Computed values

Calculations on an extra Ir atom in silicon-rich hydrogenated amorphous silicon nitride (SiN:H) with 13% H (charge +3, mean over cells' lowest sites) with r²SCAN (remark: the glass is a bond-switching model) yield a net spin moment of 0.0 μB.

Calculations on an O atom (neighbours Ga at 1.89 Å (which has 5 O), In at 2.06 Å (5 O), In at 2.13 Å (5 O)) in a-InGaO (In:Ga = 1:2) (undefected host, quenched structure no. 5, broadening width 1 eV, energies corrected to reproduce the experimental peak in ZnO) with LAK with a full core hole on r2SCAN geometries (remark: not checked against measurements; a learned potential made the glass) yield a peak cross-section of the O K-edge absorption (1st of 2 peaks) of 1.08 Mb and a peak cross-section of the O K-edge absorption (2nd of 2 peaks) of 0.67 Mb.

With HSE06 on r2SCAN+rVV10 geometries, we obtain for Hf$_{0.5}$Zr$_{0.5}$O$_{2}$:Zn (Pca2₁, 3.12% cation-site substitution, 1.56% of O sites vacant for charge balance) ((111) layer under equibiaxial strain of -2%, one Zr$_{16}$Hf$_{15}$ZnO$_{63}$ special quasi-random cell, domain-wall-free polarization reversal through the tetragonal phase) (remark: not checked against measurements; the tetragonal structure is distorted) a switching barrier of 37.8 meV per formula unit.

Calculations on polar orthorhombic Pca2₁ HfO$_{2}$ with Si on an Hf site paired with a vacant O site at the 180° domain wall on (100) (tetragonal distortion reversed and polar layers not offset, charge 0, defect at fractional (0, 0, 0) and (0.25, -0.25, 0.25) of the non-polar parent cell, 3-coordinate O site, areal density one defect per 51 Å² of wall) with r2SCAN+rVV10 (remark: not checked against measurements; the defect partly reverses its neighbours) yield a size of its energy difference between the two domains of 0.024 eV.

Calculations on an O atom (neighbours Ga at 1.88 Å (which has 5 O), Ga at 1.91 Å (6 O), Ga at 1.93 Å (4 O), Ga at 2.32 Å (5 O); 2.46 Å from the defect) at interstitial H (charge -1; as H on metal; nearest metals Ga at 1.6 Å, Ga at 2.8 Å, Ga at 2.9 Å, Ga at 3.0 Å and Ga at 3.2 Å) in amorphous Ga$_{2}$O$_{3}$ (a-Ga$_{2}$O$_{3}$) with LAK ΔSCF on r2SCAN geometries (remark: not checked against measurements; a learned potential made the glass; usually not the lowest form at this charge; without the cell's charged background, about 0.2 eV higher per unit of positive charge) yield a core-level O 1s binding-energy shift (relative to its element's mean in the defect-free film) of 0.02 eV.

With HSE, we obtain for C on Si's site next to Ge on Si's site in beta-Si3N4 [P63/m] (net spin 0 μB at charge 0 and 1 μB at charge -1, in a metastable form at charge 0) (remark: such energies were too low in their lab check) a vertical photoionization energy (electron release from charge -1) of 3.19 eV and a vertical emission energy if radiative (hole capture at charge -1) of 2.58 eV.

With HSE, we obtain for P$_{O}$ in ordered Hf$_{0.5}$Zr$_{0.5}$O$_{2}$ [No. 2] (ordered alloy, Wyckoff position 2i with 1 Hf, 2 Zr and 1 O neighbors at an average distance of 2.20 Å) (remark: an unsure finite-size correction; the host's gap may be too narrow; not checked against measurements) a transition level above valence band (+7/+5) of 2.04 eV and a transition level below conduction band (+7/+5) of 3.41 eV.

Calculations on the gas-phase dissociative electron attachment e⁻ + SbCl2(OiPr) → SbCl(OiPr)⁻ + Cl with ωB97M-V//ωB97X-D3(BJ) (remark: not checked against measurements) yield a thermochemical threshold energy at 0 K of 2.00 eV.

Calculations on the ligand transfer F* + Ga(CH3)3 → CH3* + GaF(CH3)2, which hands CH3 to a top Hf atom (originally bonded to 5 F and 3 O) on surface-fluorinated monoclinic HfO$_{2}$($\bar{1}$11) (F coverage: 18.3 atoms/nm²) (1.31 nm^2 surface supercell) with HSE06-D3(BJ)//r2SCAN+rVV10 (remark: r2SCAN+rVV10 missed its lab check on barriers; a lower path may exist; a more strongly bound state lies off this path; the starting site has a lower form; the surface is metastable, as it has a lower form) yield an overall barrier (largest rise from any state to a later one, desorption included) of 1.57 eV.

Calculations on an O vacancy (charge 0; 4.4 Å into the amorphous Al2O3 from the interface; nearest its centre are Al at 1.7 Å, Al at 1.9 Å and Al at 1.9 Å) in a stack of amorphous Al$_{2}$O$_{3}$ layer on beta-Ga$_{2}$O$_{3}$($\bar{2}$01) with PBEsol on HSE06 geometries (remark: atoms' shifts narrowly missed their lab check; one small model of the interface; the glass has partly ordered) yield an initial-state O 1s binding-energy shift caused by the defect (mean over 2 atoms 2.8 Å from the defect's centre) of 0.00 eV, an initial-state O 1s binding-energy shift caused by the defect (one atom 2.9 Å from the defect's centre) of 0.14 eV, an initial-state Al 2p binding-energy shift caused by the defect (one atom 3.0 Å from the defect's centre) of 0.03 eV, an initial-state Al 2p binding-energy shift caused by the defect (one atom 3.1 Å from the defect's centre) of 0.05 eV, an initial-state O 1s binding-energy shift caused by the defect (mean over 2 atoms 3.4 Å from the defect's centre) of 0.01 eV and an initial-state Al 2p binding-energy shift caused by the defect (one atom 3.6 Å from the defect's centre, the lower in value of 2 sorts there) of 0.00 eV.

Calculations on the reaction O-W(NtBu)2(NMe2)* + O3 → O-W(NtBu)2(NMeCH2-OOOH)* (oxidant's insertion; following O-H* + W(NtBu)2(NMe2)2 → O-W(NtBu)2(NMe2)* + HNMe2; the grafted W is bonded to one O of the surface) on α-cristobalite SiO2(101) with 4.9 single silanols per nm² (1.63 nm² cell) with transition-state theory on HSE06-D3(BJ)//r2SCAN+rVV10 (remark: not checked against measurements; a higher saddle may lie on the way; a lower path may exist; an electron probably moves on adsorption; one determinant describes ozone poorly; the surface has already gained unpaired spins) yield a log10 of the rate constant of crossing the barrier in s⁻¹ (from the adsorbed state, 100 °C) of 7.4, a log10 of the rate constant of crossing the barrier in s⁻¹ (from the adsorbed state, 200 °C) of 8.7, a log10 of the rate constant of crossing the barrier in s⁻¹ (from the adsorbed state, 300 °C) of 9.5 and a log10 of the rate constant of crossing the barrier in s⁻¹ (from the adsorbed state, 400 °C) of 10.2.

With transition-state theory with Eckart tunneling on PBE0-D3(BJ)//ωB97X-D3(BJ), we obtain for the reaction SiH$_{3}$N(CH$_{3}$)$_{2}$ + H$_{2}$O$_{2}$ → SiH$_{2}$(N(CH$_{3}$)$_{2}$)(OOH) + H$_{2}$ in the gas phase (remark: the same calculation in ωB97M-V missed its lab check on rates) a log10 of the rate constant in cm³ molecule⁻¹ s⁻¹ (100 °C, high-pressure limit) of -31.1, a log10 of the rate constant in cm³ molecule⁻¹ s⁻¹ (200 °C, high-pressure limit) of -27.7, a log10 of the rate constant in cm³ molecule⁻¹ s⁻¹ (300 °C, high-pressure limit) of -25.4 and a log10 of the rate constant in cm³ molecule⁻¹ s⁻¹ (400 °C, high-pressure limit) of -23.7.

With PBEsol on HSE06 geometries, we obtain for Cu$_{Hf}$ in HfSiO$_{4}$ [No. 141] (charge 0, spin 3/2, about Cs symmetry, nucleus: Si with 4 O at 1.57 to 1.67 Å, 3.49 Å from the atom with the most spin) (remark: a lower, rearranged state exists; the ground state is unsure) a net spin on the atom (in its Voronoi cell) of -0.011 electrons.

With r2SCAN+rVV10//rev-vdW-DF2, we obtain for Al(C$_{2}$H$_{5}$)$_{3}$ adsorbed on Al/Ni-terminated NiAl(110) precovered with 3.0 ethylcyclopentadienyl groups per square nanometre (cell cross-section 1.64 nm^2) (remark: the same calculation in rev-vdW-DF2 missed its lab check on clean surfaces; it may split as it lands) an adsorption energy (negative if bound) of -1.13 eV.

With HSE06 on r2SCAN geometries, we obtain for an O atom (bonded to 4 In at 2.06 to 2.24 Å) in a-InGaO (In:Ga = 3:1) (sample 7, generated by quenching, no defect introduced) (remark: such values missed their lab check; a learned potential made the glass) a quadrupole coupling C_Q of ¹⁷O of -2.17 MHz.

Calculations on the reaction Ga(Me2amd)2* + F* + H(Me2amd)(g) → Ga(Me2amd)3* + HF(g) (Me2amd = N,N'-dimethylacetamidinate) at a top Ga atom (originally bonded to 3 N and 3 F) on GaN(0001) with 3 F per 4 outermost Ga atoms (1.40 nm^2 surface supercell) with r2SCAN+rVV10 (remark: not checked against measurements; a state may be metastable; the polar slab has an unscreened field) yield a reaction energy of the ligand's uptake of 0.23 eV.

Calculations on Na on Be's site in wurtzite BeO [P63mc] with HSE (remark: a lower state may be missing; not checked against measurements) yield an emission width at 300 K (electron capture at charge 0) of 0.90 eV.

Calculations on the reaction Rh(C2H4)2(acac)* → Rh(C2H4)(acac)* + C2H4* on Rh(111) precovered with 10.2 H per nm² (1.57 nm² cell, acac: acetylacetonate) with harmonic transition-state theory on r2SCAN+rVV10//rev-vdW-DF2 (remark: the same calculation in rev-vdW-DF2 missed its lab check on clean surfaces' barriers; DFT didn't follow the whole path; the slab's lower magnetic state isn't used; may be too fast, as any rise to the separated fragments isn't counted) yield a log10 of the forward rate constant in s⁻¹ (200 °C) of 7.7, a log10 of the forward rate constant in s⁻¹ (300 °C) of 8.9, a log10 of the forward rate constant in s⁻¹ (400 °C) of 9.7 and a log10 of the reaction probability per collision from the gas (300 °C, if the layer doesn't block it) of 0.0.

With optB88-vdW//rev-vdW-DF2, we obtain for the surface reaction Ru(CH3C(CH2)CH3)Cl3(ads) → RuCl3(ads) + CH3C(CH2)CH3(ads) on RuAl(110) with mixed Al/Ru termination (remark: this method puts whole depositions too far uphill) a reaction energy (each species adsorbed separately) of 0.19 eV.

With r2SCAN+rVV10//rev-vdW-DF2, we obtain for the reaction Ni(iPr-dad)2(g) + 19 O2(g) → Ni(s) + 12 CO2(g) + 4 HCN(g) + 14 H2O(g) (iPr-dad: 1,4-diisopropyl-1,4-diazabutadiene) (remark: this method missed its lab check, putting depositions too far uphill) an electronic reaction energy of -70.04 eV, a reaction free energy with each gas at 1 bar (200 °C) of -77.31 eV, a reaction free energy with each gas at 1 bar (300 °C) of -78.80 eV and a reaction free energy with each gas at 1 bar (400 °C) of -80.29 eV.

With ωB97M-V/SMD//B3LYP-D4, we obtain for the third transition state in the aqueous cleavage of the Si-O bond of SiF3-OZr(OH)3 (a cluster model of a silicate of Zr) by HF (3 further explicit waters, etchant at 1 mol/L, associative path; at this point: Si-O forms) a Si-O Wiberg bond order (bond to the leaving group) of 0.60, an intrinsic atomic orbital charge on the central Si of 2.05 e, an intrinsic atomic orbital charge on the leaving O of -0.83 e and a Si-O Wiberg bond order (forming bond) of 0.06.

Calculations on monoclinic (P21/c) ZrO2 with Al on 3.12% of the cation sites and Cl on 1.56% of the anion sites (stress-free, one quasi-random Zr31AlO63Cl cell) with HSE (remark: not checked against measurements) yield a shortest edge of the pseudocubic cell of 5.156 Å, a middle edge of the pseudocubic cell of 5.181 Å and a longest edge of the pseudocubic cell of 5.354 Å.

Calculations on a polar Pca2_1 Hf$_{0.5}$Zr$_{0.5}$O$_{2}$(111) slab between the (0001) faces of two ruthenium electrodes shorted together (6 cation planes, ordered alloy, hcp Ru strained to fit the film, single-domain abrupt model, P vs cubic fluorite, top-interface electrode layer of Ta instead of Ru, P↑ toward the top) with PBEsol on r2SCAN+rVV10 geometries (remark: not checked against measurements; the film became distorted at an interface) yield an out-of-plane electric field in the film (negative if it opposes the polarization) of -3.3 MV/cm.

With PBE0-D3(BJ)//ωB97X-D3(BJ), we obtain for the gas-phase oxidative addition of CH$_{3}$OH to Mo(C$_{6}$H$_{6}$)(CO)$_{2}$ to form MoH(C$_{6}$H$_{6}$)(CH$_{3}$O)(CO)$_{2}$ (remark: the same calculation in ωB97M-V missed its lab check on activation energies) an activation enthalpy at 298 K (from separated reactants, singlet path) of 16.6 kJ/mol.